gas-phase reaction CH3NC(CH3)NCO → CH3NC(CH3)N + CO by CCSD(T)//PBE0-D3(BJ) (remark: not checked against measurements; the program warned about an electronic state; a species has a lower, rearranged form) → reaction enthalpy at 298 K 330.6 kJ/mol
gas-phase reaction PH2(OEt) → PH2(OH) + C2H4 by CCSD(T)//PBE0-D3(BJ) (remark: not checked against measurements) → reaction enthalpy at 298 K 67.3 kJ/mol